* YAu8Al4 [P-1]: r2SCAN-L near-Fermi-level density of states (DOS, window half-width ≈ 0.4 eV) 0.341 states/eV per atom
* ZrVCuAgGa4 [Pmm2]: DFT (r2SCAN) (remark: doubtful: the cells may be in different spin or electronic states, so their differences needn't come from the stated change) near-Fermi-level density of states (DOS, window half-width ≈ 0.4 eV) 0.579 states/eV per atom, mixing enthalpy with respect to P4mm ZrVCu2Ga4 and P4mm ZrVAg2Ga4 34.15 meV atom⁻¹
* Ir3PtNi4Si8 [Pm], neutral interstitial nickel (Ni_i), 32 atoms/cell: hybrid DFT (HSE06) near-Fermi-level density of states (DOS, window half-width ≈ 0.4 eV) 0.172 states/eV per atom
* Ta4Mo3 [R-3m]: DFT (r2SCAN) near-Fermi-level density of states (DOS, window half-width ≈ 0.4 eV) 0.767 states/eV per atom